Relaxed structures from a DFT study of As on Ga's site at the As core of the perfect 60° dislocation in GaAs (F-43m)

They can include metastable forms and reference structures, such as a clean host or a free molecule. Learned potentials proposed many of the starting structures, and made any amorphous part.

Carriers that the clean core traps (288 As and 288 Ga atoms, charge +1), relaxed in r2SCAN:
576
Lattice="18.9511 -19.7375 -0.8986 22.6495 19.7375 0.508 0 0 16.0337" pbc="T T T"
As 24.823 -0.433 -0.227
As 23.015 -3.708 0.01
Ga 18.336 -2.878 -0.006
Ga 25.323 -2.87 0.014
Ga 23.183 -6.172 0.14
As 16.097 -3.752 0.083
As 20.645 -16.859 0.211
Ga 23.026 -16.025 0.207
As 23.191 -13.558 0.237
As 25.608 -10.274 0.23
Ga 20.93 -9.452 0.222
As 20.875 -6.991 0.161
As 27.959 -6.92 0.206
Ga 16.27 -6.193 0.222
As 30.337 -3.435 0.189
Ga 16.123 -16.036 0.268
As 16.277 -13.581 0.328
Ga 25.555 -12.765 0.252
Ga 18.581 -12.741 0.266
As 18.626 -10.284 0.267
Ga 27.955 -9.44 0.27
Ga 30.301 -5.993 0.272
Ga 14.071 -9.48 0.386
As 14.013 -7.057 0.39
Ga 11.644 -3.016 0.413
As 11.135 -0.642 0.384
As 11.787 -10.288 0.514
Ga 32.877 -2.74 0.495
Ga 9.476 -6.369 0.621
As 7.162 -7.05 0.727
As 9.47 -3.987 0.748
As 40.427 -0.436 0.665
As 33.504 -0.319 0.739
Ga 35.914 0.444 0.695
As 36.461 2.868 0.839
Ga 5.171 -2.855 0.878
Ga 1.198 0.442 1.048
Ga 32.14 3.97 1.009
Ga 34.446 7.044 0.962
As 5.709 -0.439 1.075
Ga 8.131 0.335 1.065
As 8.822 2.746 1.138
As 29.903 3.111 1.147
As 32.132 6.358 1.063
Ga 27.563 7.076 1.243
Ga 29.815 10.281 1.166
Ga 11.357 3.452 1.265
As 11.315 6.003 1.251
Ga 13.651 6.923 1.327
As 13.657 9.445 1.275
As 27.523 9.496 1.26
Ga 16.002 10.271 1.349
Ga 25.332 13.589 1.341
Ga 25.447 3.742 1.416
As 18.405 6.152 1.409
As 25.314 6.188 1.356
Ga 20.711 6.982 1.405
As 20.669 9.444 1.377
Ga 22.973 10.281 1.352
As 23.028 12.738 1.381
As 16.064 12.759 1.355
Ga 18.424 13.556 1.397
As 25.504 16.042 1.422
As 14.445 -0.541 1.544
As 16.252 2.835 1.463
As 23.211 2.86 1.507
Ga 18.555 3.686 1.493
As 18.622 16.021 1.459
Ga 20.996 16.864 1.466
Ga 16.675 0.388 1.668
Ga 23.621 0.42 1.734
As 21.363 -0.44 1.75
As 28.274 -0.358 1.776
As 19.518 -3.715 2.021
Ga 21.796 -2.881 1.984
As 26.605 -3.657 2.063
Ga 14.932 -2.925 2.069
Ga 28.95 -2.771 2.122
Ga 30.271 0.901 2.06
Ga 19.537 -16.022 2.222
Ga 22.041 -12.733 2.241
As 22.095 -10.268 2.229
Ga 24.425 -9.453 2.224
As 17.422 -7.012 2.227
As 24.39 -6.976 2.16
Ga 19.701 -6.17 2.157
Ga 26.718 -6.137 2.186
As 17.2 -16.883 2.26
As 19.711 -13.564 2.264
Ga 15.183 -12.729 2.346
As 29.119 -10.318 2.294
Ga 17.486 -9.459 2.276
As 31.476 -6.887 2.308
As 15.201 -10.294 2.376
Ga 12.872 -6.264 2.411
As 12.748 -3.851 2.398
Ga 10.641 -9.52 2.54
Ga 33.854 -6.123 2.454
As 34.015 -3.638 2.506
As 10.614 -7.122 2.599
Ga 36.451 -2.863 2.569
As 36.971 -0.432 2.688
Ga 39.352 0.42 2.678
Ga 6.075 -6.206 2.755
Ga 8.461 -3.09 2.793
Ga 32.572 0.728 2.787
As 6.16 -3.776 2.858
Ga 35.463 3.789 2.862
As 35.541 6.211 2.946
As 2.272 -0.414 3.047
As 33.172 3.084 2.983
As 9.052 -0.724 3.092
Ga 4.65 0.438 3.078
As 5.205 2.865 3.108
Ga 7.654 3.621 3.138
Ga 30.998 7.116 3.091
As 30.966 9.517 3.148
Ga 28.763 3.905 3.169
As 7.76 6.113 3.162
As 28.718 6.312 3.23
Ga 10.139 6.89 3.234
As 12.668 2.707 3.309
As 24.113 9.456 3.349
Ga 12.488 10.319 3.259
Ga 26.394 10.306 3.28
As 26.426 12.742 3.329
Ga 13.146 0.239 3.427
As 26.599 2.913 3.427
Ga 14.988 3.638 3.424
As 14.878 6.123 3.355
As 21.882 6.159 3.414
Ga 17.206 6.966 3.399
Ga 24.161 7.007 3.363
As 17.179 9.444 3.362
Ga 19.508 10.263 3.381
As 19.572 12.73 3.399
Ga 21.9 13.565 3.395
Ga 24.433 16.89 3.441
As 19.766 2.857 3.523
Ga 22.041 3.703 3.496
As 22.098 16.023 3.461
As 17.898 -0.444 3.72
Ga 20.16 0.411 3.714
Ga 27.045 0.497 3.728
As 24.823 -0.433 3.781
As 23.015 -3.708 4.019
Ga 18.336 -2.878 4.003
Ga 25.323 -2.87 4.022
Ga 23.183 -6.172 4.148
As 16.098 -3.752 4.091
As 20.645 -16.86 4.219
Ga 23.026 -16.024 4.215
As 23.191 -13.558 4.245
As 25.608 -10.274 4.239
Ga 20.93 -9.452 4.23
As 20.875 -6.991 4.17
As 27.959 -6.92 4.214
Ga 16.27 -6.193 4.23
As 30.337 -3.435 4.198
Ga 16.123 -16.036 4.276
As 16.277 -13.581 4.337
Ga 25.555 -12.765 4.26
Ga 18.581 -12.741 4.275
As 18.625 -10.284 4.276
Ga 27.955 -9.44 4.279
Ga 30.301 -5.993 4.281
Ga 14.071 -9.48 4.395
As 14.013 -7.058 4.398
Ga 11.644 -3.014 4.421
As 11.137 -0.64 4.393
As 11.787 -10.288 4.522
Ga 32.877 -2.74 4.503
Ga 9.475 -6.366 4.629
As 7.162 -7.049 4.735
As 40.427 -0.436 4.674
As 33.504 -0.319 4.747
Ga 35.914 0.444 4.703
As 9.47 -3.984 4.757
As 36.461 2.868 4.848
Ga 5.17 -2.855 4.886
Ga 32.14 3.97 5.018
Ga 34.446 7.044 4.971
As 5.709 -0.44 5.083
Ga 8.135 0.329 5.073
Ga 1.198 0.442 5.057
As 8.822 2.742 5.147
As 32.132 6.358 5.072
As 29.903 3.112 5.156
Ga 29.815 10.281 5.174
Ga 11.355 3.451 5.274
As 11.315 6.002 5.259
Ga 13.651 6.923 5.335
Ga 27.563 7.076 5.251
As 13.657 9.445 5.284
As 27.523 9.496 5.268
Ga 25.332 13.589 5.349
Ga 25.447 3.743 5.425
As 18.405 6.152 5.417
As 25.314 6.188 5.364
Ga 20.711 6.982 5.413
As 20.669 9.444 5.386
Ga 16.002 10.271 5.358
Ga 22.973 10.281 5.361
As 23.028 12.738 5.39
As 16.064 12.759 5.363
Ga 18.424 13.556 5.406
As 25.504 16.041 5.43
As 16.252 2.835 5.472
As 23.211 2.86 5.516
Ga 18.555 3.686 5.502
As 18.622 16.021 5.468
Ga 20.996 16.864 5.475
As 14.445 -0.54 5.553
Ga 16.676 0.388 5.676
Ga 23.622 0.42 5.742
As 21.364 -0.44 5.759
As 28.274 -0.358 5.784
As 19.518 -3.715 6.03
Ga 21.796 -2.881 5.993
As 26.605 -3.657 6.071
Ga 14.931 -2.925 6.077
Ga 28.95 -2.771 6.13
Ga 30.271 0.901 6.068
Ga 19.537 -16.023 6.231
Ga 22.041 -12.733 6.249
As 22.095 -10.267 6.237
Ga 24.426 -9.453 6.233
As 17.422 -7.012 6.235
As 24.39 -6.976 6.169
Ga 19.701 -6.17 6.166
Ga 26.718 -6.137 6.194
As 17.2 -16.883 6.269
As 19.711 -13.564 6.272
As 29.119 -10.318 6.302
Ga 17.486 -9.459 6.284
As 31.477 -6.887 6.316
Ga 15.183 -12.729 6.355
As 15.201 -10.295 6.384
Ga 12.872 -6.263 6.419
As 12.747 -3.85 6.406
Ga 10.641 -9.52 6.548
Ga 33.854 -6.123 6.463
As 34.015 -3.638 6.514
As 10.614 -7.121 6.607
Ga 36.451 -2.863 6.578
As 36.971 -0.432 6.696
Ga 39.352 0.42 6.686
Ga 6.074 -6.207 6.763
Ga 8.46 -3.091 6.803
Ga 32.571 0.728 6.796
As 6.159 -3.776 6.866
Ga 35.463 3.789 6.871
As 33.172 3.084 6.991
As 35.541 6.211 6.954
As 9.048 -0.724 7.104
As 2.272 -0.414 7.055
Ga 4.65 0.438 7.085
As 5.205 2.865 7.116
Ga 7.654 3.621 7.145
Ga 30.998 7.116 7.099
Ga 28.762 3.905 7.177
As 7.76 6.113 7.17
As 28.718 6.312 7.238
Ga 10.14 6.89 7.242
As 30.966 9.517 7.156
As 12.667 2.707 7.317
Ga 12.488 10.319 7.267
Ga 26.394 10.306 7.288
As 26.426 12.742 7.338
Ga 13.146 0.239 7.436
As 26.599 2.913 7.435
Ga 14.987 3.637 7.432
As 14.878 6.123 7.364
As 21.882 6.159 7.423
Ga 17.206 6.966 7.407
Ga 24.161 7.007 7.372
As 17.179 9.444 7.371
As 24.113 9.456 7.357
Ga 19.508 10.263 7.389
As 19.572 12.73 7.407
Ga 21.9 13.564 7.403
Ga 24.433 16.89 7.449
As 19.766 2.857 7.531
Ga 22.041 3.703 7.504
As 22.098 16.023 7.47
As 17.898 -0.444 7.728
Ga 20.16 0.411 7.722
Ga 27.045 0.497 7.737
As 24.823 -0.433 7.79
As 23.015 -3.708 8.027
Ga 18.336 -2.878 8.011
Ga 25.323 -2.87 8.031
As 16.097 -3.752 8.1
As 20.645 -16.86 8.228
Ga 23.026 -16.025 8.223
As 25.608 -10.274 8.247
Ga 20.93 -9.452 8.239
As 20.875 -6.991 8.178
As 27.959 -6.92 8.223
Ga 16.269 -6.193 8.238
Ga 23.183 -6.172 8.157
As 30.337 -3.435 8.206
Ga 16.123 -16.036 8.285
As 16.277 -13.581 8.345
As 23.191 -13.558 8.253
Ga 25.555 -12.765 8.268
Ga 18.581 -12.741 8.283
As 18.625 -10.284 8.284
Ga 27.955 -9.44 8.287
Ga 30.301 -5.993 8.289
Ga 14.071 -9.48 8.403
As 14.013 -7.057 8.406
Ga 11.644 -3.015 8.43
As 11.137 -0.641 8.401
As 11.786 -10.288 8.53
Ga 32.877 -2.74 8.512
Ga 9.476 -6.368 8.638
As 7.162 -7.049 8.744
As 40.428 -0.436 8.682
Ga 35.914 0.444 8.711
As 9.471 -3.986 8.765
As 33.504 -0.319 8.756
Ga 5.171 -2.855 8.895
As 36.461 2.867 8.856
Ga 32.14 3.97 9.026
Ga 34.446 7.044 8.979
As 5.709 -0.439 9.091
Ga 8.134 0.334 9.085
Ga 1.198 0.442 9.065
As 32.132 6.358 9.08
As 8.822 2.745 9.155
As 29.903 3.112 9.164
Ga 29.815 10.281 9.182
Ga 11.357 3.452 9.283
As 11.315 6.003 9.267
Ga 13.651 6.923 9.344
Ga 27.563 7.076 9.26
As 13.657 9.445 9.292
As 27.523 9.496 9.276
Ga 25.447 3.743 9.433
As 18.405 6.152 9.426
As 25.314 6.188 9.373
Ga 20.711 6.982 9.422
As 20.669 9.444 9.394
Ga 16.002 10.271 9.366
Ga 22.973 10.281 9.369
As 23.028 12.738 9.398
As 16.064 12.759 9.372
Ga 18.424 13.556 9.414
Ga 25.332 13.589 9.358
As 25.504 16.042 9.439
As 16.252 2.835 9.48
As 23.211 2.86 9.524
Ga 18.555 3.686 9.51
As 18.622 16.021 9.476
Ga 20.996 16.864 9.483
As 14.445 -0.54 9.562
Ga 16.676 0.388 9.685
As 21.363 -0.44 9.768
As 28.274 -0.358 9.793
Ga 23.621 0.42 9.751
As 19.518 -3.715 10.038
Ga 21.796 -2.881 10.001
As 26.605 -3.657 10.08
Ga 14.931 -2.925 10.085
Ga 28.95 -2.771 10.138
Ga 30.271 0.901 10.076
Ga 19.537 -16.023 10.239
As 22.095 -10.268 10.246
Ga 24.426 -9.453 10.241
As 17.422 -7.012 10.243
As 24.39 -6.976 10.177
Ga 19.701 -6.17 10.174
Ga 26.718 -6.137 10.202
As 17.2 -16.883 10.277
As 19.711 -13.564 10.28
Ga 22.041 -12.733 10.258
As 29.119 -10.318 10.311
Ga 17.486 -9.459 10.293
As 31.477 -6.887 10.325
Ga 15.183 -12.729 10.363
As 15.201 -10.294 10.393
Ga 12.872 -6.264 10.428
As 12.747 -3.851 10.415
Ga 33.854 -6.123 10.471
As 34.015 -3.638 10.523
Ga 10.641 -9.521 10.557
As 10.614 -7.122 10.616
Ga 36.451 -2.863 10.586
As 36.971 -0.432 10.705
Ga 39.352 0.42 10.694
Ga 6.074 -6.207 10.771
Ga 8.461 -3.092 10.81
Ga 32.571 0.728 10.804
As 6.159 -3.776 10.875
Ga 35.463 3.789 10.879
As 33.172 3.084 11
As 35.541 6.211 10.962
As 9.047 -0.725 11.112
As 2.271 -0.414 11.064
Ga 4.649 0.438 11.094
As 5.205 2.865 11.125
Ga 30.998 7.116 11.107
Ga 7.653 3.622 11.154
Ga 28.762 3.905 11.186
As 7.76 6.113 11.179
As 28.718 6.312 11.247
As 30.966 9.517 11.165
As 12.668 2.707 11.325
Ga 10.14 6.891 11.251
Ga 12.488 10.319 11.275
Ga 26.394 10.306 11.296
As 26.426 12.742 11.346
Ga 13.146 0.239 11.444
As 26.599 2.913 11.443
Ga 14.988 3.637 11.441
As 14.878 6.123 11.372
As 21.882 6.159 11.431
Ga 17.206 6.966 11.416
Ga 24.161 7.007 11.38
As 17.179 9.444 11.379
As 24.113 9.456 11.366
Ga 19.508 10.263 11.398
As 19.572 12.73 11.416
Ga 21.9 13.565 11.411
As 19.766 2.857 11.54
Ga 22.041 3.703 11.513
As 22.098 16.023 11.478
Ga 24.433 16.89 11.458
As 17.898 -0.444 11.737
Ga 20.16 0.411 11.731
Ga 27.045 0.497 11.745
As 24.824 -0.433 11.798
As 23.015 -3.708 12.036
Ga 18.336 -2.878 12.02
Ga 25.323 -2.87 12.039
As 16.097 -3.752 12.108
As 20.645 -16.86 12.236
Ga 23.026 -16.024 12.232
Ga 20.93 -9.452 12.247
As 20.875 -6.991 12.187
As 27.959 -6.92 12.231
Ga 16.269 -6.193 12.247
Ga 23.183 -6.172 12.165
As 30.337 -3.435 12.215
Ga 16.123 -16.036 12.293
As 23.191 -13.558 12.262
Ga 25.555 -12.765 12.277
Ga 18.581 -12.741 12.291
As 18.625 -10.284 12.293
As 25.608 -10.274 12.256
Ga 27.955 -9.44 12.296
Ga 30.301 -5.993 12.298
As 16.277 -13.581 12.354
Ga 14.071 -9.48 12.412
As 14.013 -7.057 12.415
Ga 11.644 -3.015 12.438
As 11.137 -0.641 12.408
As 11.787 -10.289 12.539
Ga 32.877 -2.74 12.52
Ga 9.476 -6.368 12.647
As 40.427 -0.436 12.69
Ga 35.914 0.444 12.72
As 7.162 -7.049 12.752
As 9.471 -3.986 12.773
As 33.504 -0.319 12.764
Ga 5.171 -2.855 12.903
As 36.461 2.868 12.865
Ga 32.14 3.97 13.035
Ga 34.446 7.043 12.987
As 5.709 -0.439 13.1
Ga 8.134 0.334 13.094
Ga 1.198 0.442 13.074
As 32.132 6.358 13.089
As 8.822 2.745 13.164
As 29.903 3.111 13.172
Ga 29.815 10.281 13.191
Ga 11.357 3.452 13.291
As 11.315 6.003 13.276
Ga 27.563 7.076 13.268
As 13.657 9.445 13.301
As 27.523 9.496 13.285
Ga 25.447 3.743 13.441
As 18.405 6.152 13.434
As 25.314 6.188 13.381
Ga 13.651 6.923 13.352
Ga 20.711 6.982 13.43
As 20.669 9.444 13.402
Ga 16.002 10.271 13.374
Ga 22.973 10.281 13.377
As 23.028 12.738 13.407
As 16.064 12.759 13.38
Ga 18.424 13.556 13.422
Ga 25.332 13.589 13.366
As 25.505 16.041 13.447
As 16.252 2.835 13.489
As 23.211 2.86 13.532
Ga 18.555 3.686 13.518
As 18.622 16.021 13.485
Ga 20.996 16.864 13.492
As 14.444 -0.54 13.57
Ga 16.675 0.388 13.694
As 21.364 -0.44 13.776
As 28.274 -0.358 13.801
Ga 23.622 0.42 13.759
As 19.518 -3.715 14.047
Ga 21.796 -2.881 14.009
As 26.605 -3.657 14.088
Ga 14.931 -2.925 14.094
Ga 28.95 -2.771 14.147
Ga 30.271 0.901 14.085
Ga 19.537 -16.022 14.247
Ga 24.425 -9.453 14.249
As 24.39 -6.976 14.186
Ga 19.701 -6.17 14.182
Ga 26.718 -6.137 14.211
As 17.2 -16.883 14.285
As 19.711 -13.564 14.289
Ga 22.041 -12.734 14.266
As 22.095 -10.268 14.254
As 29.119 -10.318 14.319
Ga 17.486 -9.459 14.301
As 17.422 -7.012 14.252
As 31.477 -6.887 14.333
Ga 15.183 -12.729 14.371
As 15.201 -10.295 14.401
Ga 12.872 -6.264 14.436
As 12.747 -3.851 14.423
Ga 33.854 -6.123 14.479
As 34.015 -3.638 14.531
Ga 10.641 -9.521 14.565
As 10.614 -7.123 14.624
Ga 36.451 -2.863 14.595
As 36.971 -0.432 14.713
Ga 39.352 0.42 14.703
Ga 6.075 -6.207 14.78
Ga 8.461 -3.093 14.819
Ga 32.572 0.728 14.813
As 6.159 -3.776 14.883
Ga 35.463 3.789 14.888
As 33.172 3.084 15.008
As 35.541 6.211 14.971
As 9.047 -0.726 15.12
As 2.272 -0.414 15.073
Ga 4.649 0.438 15.102
As 5.205 2.865 15.133
Ga 30.998 7.116 15.116
Ga 7.653 3.623 15.162
Ga 28.762 3.905 15.194
As 7.76 6.114 15.187
As 30.966 9.517 15.173
As 12.667 2.706 15.334
As 28.718 6.312 15.255
Ga 10.14 6.891 15.259
Ga 12.488 10.319 15.284
Ga 26.394 10.306 15.305
Ga 14.987 3.637 15.449
As 14.878 6.123 15.38
As 21.882 6.159 15.44
Ga 17.206 6.966 15.424
Ga 24.161 7.007 15.389
As 17.179 9.443 15.388
As 24.113 9.456 15.374
Ga 19.508 10.263 15.406
As 19.572 12.73 15.424
As 26.426 12.742 15.355
Ga 21.9 13.565 15.42
Ga 13.145 0.237 15.453
As 19.766 2.857 15.548
As 26.599 2.913 15.452
Ga 22.041 3.703 15.521
As 22.098 16.023 15.487
Ga 24.433 16.89 15.466
As 17.898 -0.444 15.745
Ga 20.16 0.411 15.739
Ga 27.045 0.497 15.754
